First-principles data

r2SCAN+rVV10 predicts that GaYbCsS3 in Cmcm has a Drude plasma energy ħΩ_p of 1.23 eV, a Fermi velocity vF (rms) of 1.59 ×10⁵ m/s, a product of resistivity and mean free path of 87.3 ×10⁻¹⁶ Ω m², a minimum unscreened plasma frequency of 0.28 eV, a maximum plasma frequency of 1.96 eV and a ρλ product along the best axis of 35.5 ×10⁻¹⁶ Ω m².
DFT-r2SCAN gives Y5Ru4Sn in P4/mmm a Drude plasma energy ħΩ_p of 4.99 eV, a Fermi velocity vF (rms) of 6.72 ×10⁵ m/s, a product of resistivity and mean free path of 13.9 ×10⁻¹⁶ Ω m², a minimum unscreened plasma frequency of 3.11 eV, a maximum plasma frequency of 5.71 eV and a ρλ product along the best axis of 10.7 ×10⁻¹⁶ Ω m².
DFT-r2SCAN predicts that Sr2AgIn5 in Cmcm has a Drude plasma energy ħΩ_p of 3.19 eV, a Fermi velocity vF (rms) of 5.35 ×10⁵ m/s, a product of resistivity and mean free path of 28.0 ×10⁻¹⁶ Ω m², a minimum unscreened plasma frequency of 2.47 eV, a maximum plasma frequency of 3.76 eV and a ρλ product along the best axis of 20.2 ×10⁻¹⁶ Ω m².
DFT-r2SCAN predicts that Y2NiPd3Ge4 in P-4m2 has a Drude plasma energy ħΩ_p of 5.07 eV, a Fermi velocity vF (rms) of 5.57 ×10⁵ m/s, a product of resistivity and mean free path of 11.2 ×10⁻¹⁶ Ω m², a minimum unscreened plasma frequency of 4.49 eV, a maximum plasma frequency of 5.33 eV and a ρλ product along the best axis of 9.91 ×10⁻¹⁶ Ω m².
DFT-r2SCAN gives Zr4Hf3P8 in C2/m a Drude plasma energy ħΩ_p of 4.88 eV, a Fermi velocity vF (rms) of 6.93 ×10⁵ m/s, a product of resistivity and mean free path of 15.1 ×10⁻¹⁶ Ω m², a minimum unscreened plasma frequency of 4.86 eV, a maximum plasma frequency of 4.91 eV and a ρλ product along the best axis of 15.0 ×10⁻¹⁶ Ω m².
DFT-r2SCAN gives Ta4Mn3Ru in Pmmm a Drude plasma energy ħΩ_p of 4.14 eV, a Fermi velocity vF (rms) of 6.09 ×10⁵ m/s, a product of resistivity and mean free path of 17.8 ×10⁻¹⁶ Ω m², a minimum unscreened plasma frequency of 3.45 eV, a maximum plasma frequency of 4.46 eV and a ρλ product along the best axis of 15.5 ×10⁻¹⁶ Ω m².
DFT-r2SCAN predicts that Y4RhInGe4 in C2/m has a Drude plasma energy ħΩ_p of 1.68 eV, a Fermi velocity vF (rms) of 2.83 ×10⁵ m/s, a product of resistivity and mean free path of 53.2 ×10⁻¹⁶ Ω m², a minimum unscreened plasma frequency of 1.23 eV, a maximum plasma frequency of 2.20 eV and a ρλ product along the best axis of 33.0 ×10⁻¹⁶ Ω m².
DFT-r2SCAN predicts that Al2La13 in P-1 has a Drude plasma energy ħΩ_p of 1.53 eV, a Fermi velocity vF (rms) of 1.67 ×10⁵ m/s, a product of resistivity and mean free path of 38.0 ×10⁻¹⁶ Ω m², a minimum unscreened plasma frequency of 1.44 eV, a maximum plasma frequency of 1.66 eV and a ρλ product along the best axis of 32.8 ×10⁻¹⁶ Ω m².
DFT-r2SCAN predicts that SrCu2Ga in Pmmn has a Drude plasma energy ħΩ_p of 4.61 eV, a Fermi velocity vF (rms) of 6.01 ×10⁵ m/s, a product of resistivity and mean free path of 15.6 ×10⁻¹⁶ Ω m², a minimum unscreened plasma frequency of 1.95 eV, a maximum plasma frequency of 5.54 eV and a ρλ product along the best axis of 11.1 ×10⁻¹⁶ Ω m².
DFT-r2SCAN gives Al2Zn3Pd2 in C2/m a Drude plasma energy ħΩ_p of 5.96 eV, a Fermi velocity vF (rms) of 10.6 ×10⁵ m/s, a product of resistivity and mean free path of 15.2 ×10⁻¹⁶ Ω m², a minimum unscreened plasma frequency of 4.75 eV, a maximum plasma frequency of 6.97 eV and a ρλ product along the best axis of 11.5 ×10⁻¹⁶ Ω m².
DFT-r2SCAN predicts that Cu3Sr2P4 in Ibam has a Drude plasma energy ħΩ_p of 3.33 eV, a Fermi velocity vF (rms) of 5.86 ×10⁵ m/s, a product of resistivity and mean free path of 26.9 ×10⁻¹⁶ Ω m², a minimum unscreened plasma frequency of 2.81 eV, a maximum plasma frequency of 3.74 eV and a ρλ product along the best axis of 22.9 ×10⁻¹⁶ Ω m².
DFT-r2SCAN gives AlGaZrSc in P2/m a Drude plasma energy ħΩ_p of 3.81 eV, a Fermi velocity vF (rms) of 4.31 ×10⁵ m/s, a product of resistivity and mean free path of 15.5 ×10⁻¹⁶ Ω m², a minimum unscreened plasma frequency of 3.70 eV, a maximum plasma frequency of 3.99 eV and a ρλ product along the best axis of 14.9 ×10⁻¹⁶ Ω m².